Computed values

Calculations on the (43-71) twin boundary in WC-type TaN with PBEsol + Landauer transport (remark: the same calculation in r2SCAN missed its lab check on pure metals' clean boundaries; a lower structure may exist; sensitive to the cell, as the crystal has few channels) yield a specific resistance of 117 fΩ m², a mean electron reflection probability of 84.1 % and a Landauer conductance per area of 0.007169 ×10¹⁵ S/m². Calculations on the hcp Ru(0001) / L12 Zr3Al(111) junction (listed from the bottom up, matched at 16:3 surface cells, strained by up to 0.4%, each crystal's close-packed rows turned from the last one's by 30°) with LAK + Landauer transport (remark: the same calculation in r2SCAN missed its lab check on sharp joins of pure metals; an idealized interface) yield a specific resistance of 1.71 fΩ m², a mean electron reflection probability (incident from the lower Ru) of 80.3 %, a mean electron reflection probability (incident from the upper Zr3Al) of 33.9 % and a Landauer conductance per area of 0.3337 ×10¹⁵ S/m². Calculations on the fcc Rh(111) / Ti-terminated C49 TiSi2(010) junction (listed from the bottom up, matched at 12:6 surface cells, strained by up to 1.8%, each crystal's close-packed rows turned from the last one's by 14°) with LAK + Landauer transport (remark: the same calculation in r2SCAN missed its lab check on sharp joins of pure metals; an idealized interface) yield a specific resistance of 7.54 fΩ m², a mean electron reflection probability (incident from the lower Rh) of 95.6 %, a mean electron reflection probability (incident from the upper TiSi2) of 54.2 % and a Landauer conductance per area of 0.09924 ×10¹⁵ S/m². Calculations on the WC (10-15) twin boundary with LAK + Landauer transport (remark: the same calculation in r2SCAN missed its lab check on pure metals' clean boundaries; a lower structure may exist; sensitive to the cell, as the crystal has few channels) yield a specific resistance of 16.4 fΩ m², a mean electron reflection probability of 76.2 % and a Landauer conductance per area of 0.04660 ×10¹⁵ S/m².